Ba2InSnP (space group P2_1/m) | DFT-PBEsol | atomic volume: 32.5 Å^3/atom
ordered Sn0.5Ge0.5O2 (space group Cmmm) | CHGNet 0.3.0+D3(BJ) (machine-learned potential) | atomic volume: 11.0 Å^3/atom
CdPb3Zn4Se8 (space group P3m1) | CAM-B3LYP+SOC | atomic volume: 29.3 Å^3/atom
NdScAs (space group I4/mmm) | DFT-HSE06 | atomic volume: 23.9 Å^3/atom
AgBC4PN3 (space group R3m), +1.2% uniaxial strain along [11-20] | DFT-r2SCAN | atomic volume: 20.3 Å^3/atom
W4PtGaS8 (space group F-43m) | r2SCAN-L | atomic volume: 18.4 Å^3/atom
Ti2NbVSi4 (space group Pmmm), (010) in-plane biaxial strain of -3% | DFT-PBEsol | atomic volume: 13.7 Å^3/atom
TaRu3 (space group Pm-3m) | PET-OMat-S (machine-learned potential) | atomic volume: 14.8 Å^3/atom
Na3SeO4F (space group I4/mcm) | SevenNet-l3i5 (machine-learned potential) | atomic volume: 13.7 Å^3/atom
YInPb2O7 (space group Imma) | DFT-HSE06 | atomic volume: 13.3 Å^3/atom
CoAu4Cu3 (space group Pmmm) | DFT-HSE06 (remark: doubtful: the cell isn't fully relaxed) | atomic volume: 15.0 Å^3/atom
CuInSn6 (space group R-3) | DFT-r2SCAN (remark: doubtful: it relaxed to a cell whose proportions differ from the given one's by over 8%) | atomic volume: 26.2 Å^3/atom